Computed values

[r²SCAN] IrO2 (P42/mnm), Mg migration by the vacancy mechanism, on Ir's site, paired with a vacancy of Ir (remark: a structure wasn't relaxed in its final electronic state): magnesium Bader net charge in the minimum-energy state = 1.76 e, local magnetic moment on Mg in the most stable configuration = 0 μB, ΔV_rel (ground state) = -4.3 Å³, nearest magnesium-oxygen separation in the lowest-energy state = 2.01 angstrom
[HISS] 4H-SiC (P63mc), C on Si's site next to Mg on Si's site, on the hexagonal site of Si and the quasi-cubic site of Si, net spin 3 μB at charge +1 and 2 μB at charge 0 (remark: the spin is unsure; such barriers missed their lab check, and real ones can be far lower): Eb,p (classical, CC diagram, q = 0 before capture) = 0.01 eV, Marcus barrier for hole capture in charge state 0 = 0.00 eV
[PBE0-D3(BJ) on r2SCAN+rVV10 geometries] a-GeSe₂, reaction Se-Se + HBr → Se-Br + H-Se of one molecule with one Se-Se bond, at one 2.36 Å bond picked as typical, with the attacked Se bonded to 1 Ge and 1 Se, and the leaving Se to 1 Se and 1 Ge at an angle of 101° to the bond (remark: not checked against measurements; a learned potential made the glass): insertion energy of the intact molecule from the gas phase to a site beside the bond in the empty glass = -0.29 eV
[ωB97M-V//ωB97X-D3(BJ)] gas-phase oxidative addition RhCp(CO) + H2S → RhHCp(SH)(CO) (remark: this method missed its lab check on activation energies): activation enthalpy ΔH‡ at 298 K for the singlet pathway from isolated reactants = -94.2 kJ/mol